Calculated properties

B1 SrS was studied in PBE+D3, where its electron effective mass equals 0.46 m0.
Within DFT-PBEsol, KNaH4N2 (space group Pm) is found to have an electron effective mass of 0.41 m0.
Within revPBE+D3(BJ), Ge2N2O (space group Cmc2_1, #36) (ε_biax = -3% in the (010) plane, all other strains zero) is found to have an electron effective mass of 0.34 m0.
Within DFT-PBEsol, vacancy-ordered double perovskite Cs2PtCl6 (-1.5% (001) biaxial strain) is found to have an electron effective mass of 0.79 m0.
Within DFT-PBE, Ge2Sn3SiN8 (space group Pm, #6) (-1.5% (100) biaxial strain) is found to have an electron effective mass of 0.20 m0.
Within DFT-PBEsol, InAl2N3 (space group Cmc2_1, #36) (-1.5% axial strain in the [001] direction) is found to have an electron effective mass of 0.24 m0.
Within DFT-r2SCAN, ZrS2 (space group Pca2_1, #29) (-1.5% axial strain in the [100] direction) is found to have an electron effective mass of 0.98 m0.
Within DFT-PBE, MgTiO3 (space group C2/m, #12) (+1% (001) biaxial strain) is found to have an electron effective mass of 4.89 m0.